DFT results

PET-MAD-S 1.6 (machine-learned potential) predicts that Si₄Ti₃Zr [Cm, #8] has an energy of formation of -0.8 eV/atom. DFT-PBEsol gives B3PSb2 [P3m1] an energy of formation of 0.2 eV/atom. DFT (LDA) predicts that AlGeTe3 [P-31m] has an energy of formation of -0.2 eV/atom. r²SCAN+rVV10 gives Pd₂Zr [Fddd, #70] (remark: doubtful: it includes the strain energy of another functional's geometry) an energy of formation of -0.8 eV/atom.